Calculated properties

1. CuAu3Zn (C2/c): r2SCAN ⟨V_Bader⟩(Cu) 11.2 Å3, ⟨V_Bader⟩(Au) 18.6 Å3, ⟨V_Bader⟩(Zn) 10.9 Å3
2. Sn6Rh4Ca (I-42m, No. 121): r2SCAN ⟨V_Bader⟩(Ca) 14.2 Å3, ⟨V_Bader⟩(Rh) 20.5 Å3, ⟨V_Bader⟩(Sn) 22.8 Å3
3. C4H5N3O2 (P21/c, No. 14): r²SCAN+rVV10 ⟨V_Bader⟩(C) 7.4 Å3, ⟨V_Bader⟩(H) 5.5 Å3, ⟨V_Bader⟩(O) 16.6 Å3, ⟨V_Bader⟩(N) 13.7 Å3
4. Ir6Cr5W (P2/m, No. 10): r2SCAN ⟨V_Bader⟩(W) 12.9 Å3, ⟨V_Bader⟩(Cr) 9.6 Å3, ⟨V_Bader⟩(Ir) 17.7 Å3
5. SnGa2Pt2RhY3 (Amm2, No. 38): r2SCAN ⟨V_Bader⟩(Y) 14.7 Å3, ⟨V_Bader⟩(Rh) 21.8 Å3, ⟨V_Bader⟩(Pt) 27.6 Å3, ⟨V_Bader⟩(Ga) 18.1 Å3, ⟨V_Bader⟩(Sn) 23.1 Å3
6. ReIn6O12 (R-3, No. 148): r2SCAN ⟨V_Bader⟩(In) 11.9 Å3, ⟨V_Bader⟩(Re) 9.5 Å3, ⟨V_Bader⟩(O) 12.8 Å3
7. Sn3Ca5 (I4/mcm, No. 140): r2SCAN ⟨V_Bader⟩(Ca) 17.3 Å3, ⟨V_Bader⟩(Sn) 56.5 Å3
8. Pt2PdFe (P4/mmm, No. 123): r2SCAN ⟨V_Bader⟩(Fe) 9.6 Å3, ⟨V_Bader⟩(Pd) 14.4 Å3, ⟨V_Bader⟩(Pt) 17.0 Å3
9. Sn4Pd3MgBa2 (P-4m2, No. 115): r2SCAN ⟨V_Bader⟩(Ba) 26.9 Å3, ⟨V_Bader⟩(Mg) 7.7 Å3, ⟨V_Bader⟩(Pd) 25.2 Å3, ⟨V_Bader⟩(Sn) 29.1 Å3
10. Zn3Ag4CaSr2 (P-4m2, No. 115): r2SCAN ⟨V_Bader⟩(Sr) 20.9 Å3, ⟨V_Bader⟩(Ca) 15.1 Å3, ⟨V_Bader⟩(Ag) 28.5 Å3, ⟨V_Bader⟩(Zn) 22.2 Å3
11. NiTaTe2 (P21/c, No. 14): r²SCAN+rVV10 ⟨V_Bader⟩(Ni) 12.4 Å3, ⟨V_Bader⟩(Ta) 14.9 Å3, ⟨V_Bader⟩(Te) 31.7 Å3
12. Pd6Ge2P (P-62m): r2SCAN ⟨V_Bader⟩(Pd) 15.5 Å3, ⟨V_Bader⟩(Ge) 13.3 Å3, ⟨V_Bader⟩(P) 12.5 Å3
13. MgGeI4 (C2/m): r²SCAN+rVV10 ⟨V_Bader⟩(Mg) 6.6 Å3, ⟨V_Bader⟩(Ge) 19.0 Å3, ⟨V_Bader⟩(I) 46.0 Å3
14. Ca2Ni3Ge (R-3m): r2SCAN ⟨V_Bader⟩(Ca) 12.7 Å3, ⟨V_Bader⟩(Ni) 16.8 Å3, ⟨V_Bader⟩(Ge) 19.7 Å3
15. Ba2CmMoO6 (P-1): r²SCAN+U ⟨V_Bader⟩(Ba) 23.1 Å3, mean Bader volume per curium atom 16.3 Å3, ⟨V_Bader⟩(Mo) 9.3 Å3, ⟨V_Bader⟩(O) 13.8 Å3
16. AlCa4Si3 (Pmm2, No. 25): r2SCAN ⟨V_Bader⟩(Ca) 15.4 Å3, ⟨V_Bader⟩(Al) 29.6 Å3, ⟨V_Bader⟩(Si) 35.9 Å3